Calculated properties

| Compound | Case | Functional | Remark | Total energy relative to the perovskite end members (0.5 BaTiO<sub>3</sub> + 0.5 PbTiO<sub>3</sub>) [meV per formula unit] |
|---|---|---|---|---|
| perovskite BaTiO3 with 4 Pb for Ba in 8 formula units | one quasi-random cell, stress-free | LDA | not checked against measurements | 7.5 |